## TiN/o-Hf0.5Zr0.5O2/TiN stack in short circuit ((001)-oriented Pca2_1 film, Ti-terminated (111) electrodes), 8 cation planes thick, ordered alloy, rock-salt TiN strained to fit the film, abrupt single-domain model, polarization counted from cubic fluorite, with 1/2 O added and 1/2 H added for each outermost cation at its top interface, polarized away from the top interface
r2SCAN+rVV10 results
remark: not checked against measurements; the film became distorted at an interface
out-of-plane zero-field polarization of the structure in the film's middle (counted from cubic fluorite): 51.8 μC/cm²
electric displacement field in the film's middle: 50.7 μC/cm²
out-of-plane strain in the film's middle (relative to the bulk at the same in-plane lattice): 0.1 %
mean out-of-plane polar cation-anion offset in the bulk: 0.29 Å

## zero-bias MIM junction of FE ZrO2(111) (Pca2_1) with Ru(0001) on both sides, 6 cation planes thick, hcp Ru strained to fit the film, abrupt single-domain model, polarization counted from cubic fluorite, with 1 O removed for each outermost cation at its top interface, polarized away from the top interface
r2SCAN+rVV10 results
remark: not checked against measurements
out-of-plane zero-field polarization of the structure in the film's middle (counted from cubic fluorite): 38.0 μC/cm²
electric displacement field in the film's middle: 39.3 μC/cm²
out-of-plane strain in the film's middle (relative to the bulk at the same in-plane lattice): -0.1 %
mean out-of-plane polar cation-anion offset in the bulk: 0.17 Å

## short-circuited bottom SrRuO3(001) (SrO-terminated) / tetragonal P4mm PbTiO3(001) / top Pt(001) capacitor, N = 17 cation planes, TiO2 termination, cubic-perovskite SrRuO3 and fcc Pt strained into registry with the film, abrupt monodomain model, down-polarized
r2SCAN+rVV10 results
remark: not checked against measurements; carriers spilled into the film in r2SCAN+rVV10, so barriers and fields reflect a pinned band edge, not the interface
out-of-plane zero-field polarization of the structure in the film's middle: 73.5 μC/cm²
electric displacement field in the film's middle: 71.6 μC/cm²

## shorted Hf0.5Zr0.5O2 FeCAP (Pca21 phase, (001) orientation) with RuAl(110) on both sides, 8 cation planes thick, ordered alloy, CsCl-type RuAl strained to fit the film, abrupt single-domain model, polarization counted from cubic fluorite, with 1 O added for each outermost cation at its top interface, polarized toward the top interface
r2SCAN+rVV10 results
remark: not checked against measurements
out-of-plane zero-field polarization of the structure in the film's middle (counted from cubic fluorite): 53.7 μC/cm²
electric displacement field in the film's middle: 53.5 μC/cm²
out-of-plane strain in the film's middle (relative to the bulk at the same in-plane lattice): 0.0 %
mean out-of-plane polar cation-anion offset in the bulk: 0.29 Å

## hexagonal wurtzite ZnO(0001) slab between the N-terminated (111) surfaces of two VN electrodes shorted together, 8 cation layers thick, rock-salt VN strained to match the film, abrupt interfaces, single domain
r2SCAN+rVV10 results
remark: not checked against measurements; an electrode reconstructed; a band edge is near the Fermi level in r2SCAN+rVV10, so carriers may spill into the film
out-of-plane zero-field polarization of the structure in the film's middle (counted from the layered hexagonal structure): 82.7 μC/cm²
electric displacement field in the film's middle: 80.9 μC/cm²

## short-circuited Co(0001)/wurtzite Al0.86Sc0.14N(0001)/Co(0001) capacitor, 8 cation layers thick, ordered alloy with zigzag minority-cation chains, hcp Co strained to match the film, single domain, abrupt interfaces
r2SCAN+rVV10 results
remark: not checked against measurements; an electrode reconstructed
out-of-plane zero-field polarization of the structure in the film's middle (counted from the layered hexagonal structure): 123.8 μC/cm²
electric displacement field in the film's middle: 124.3 μC/cm²
out-of-plane strain in the film's middle (relative to the bulk at the same in-plane lattice): 0.0 %

## HfN/o-Hf0.5Zr0.5O2/HfN stack in short circuit ((001)-oriented Pca2_1 film, N-terminated (111) electrodes), 8 cation layers, ordered alloy, rock-salt HfN strained to match the film, abrupt interfaces, single domain, polarization referenced to cubic fluorite
r2SCAN+rVV10 results
remark: not checked against measurements; the electrode is strained by up to 5.3%; an electrode reconstructed
out-of-plane zero-field polarization of the structure in the film's middle (counted from cubic fluorite): 48.7 μC/cm²
out-of-plane strain in the film's middle (relative to the bulk at the same in-plane lattice): 0.2 %

## a shorted capacitor of tetragonal (P4mm) PbTiO3 (001) on SrO-ended SrRuO3(001) and under Pd(001), 17 cation planes thick, ending in TiO2, cubic perovskite SrRuO3 and fcc Pd strained to fit the film, abrupt single-domain model, polarized away from the top interface
r2SCAN+rVV10 results
remark: not checked against measurements; carriers spilled into the film in r2SCAN+rVV10, so barriers and fields reflect a pinned band edge, not the interface
out-of-plane zero-field polarization of the structure in the film's middle: 69.3 μC/cm²
electric displacement field in the film's middle: 66.8 μC/cm²

## tetragonal PbZr0.5Ti0.5O3(001) thin film (space group P4mm) with palladium (001) top and bottom electrodes shorted together, d = 17 cation planes, PbO termination, ordered cation distribution, fcc Pd strained onto the film lattice, single-domain state
r2SCAN+rVV10 results
remark: not checked against measurements; an interface reacted
out-of-plane zero-field polarization of the structure in the film's middle: 86.7 μC/cm²
electric displacement field in the film's middle: 87.1 μC/cm²
out-of-plane strain in the film's middle (relative to the bulk at the same in-plane lattice): 0.4 %

## zero-bias MIM junction of FE ZrO2(001) (Pca2_1) with Mo(110) on both sides, 8 cation planes thick, bcc Mo strained to fit the film, abrupt single-domain model, polarization counted from cubic fluorite, with 1/2 F added for each outermost cation at its top interface, polarized toward the top interface
r2SCAN+rVV10 results
remark: not checked against measurements
out-of-plane zero-field polarization of the structure in the film's middle (counted from cubic fluorite): 54.8 μC/cm²
electric displacement field in the film's middle: 55.1 μC/cm²
out-of-plane strain in the film's middle (relative to the bulk at the same in-plane lattice): -0.1 %
mean out-of-plane polar cation-anion offset in the bulk: 0.29 Å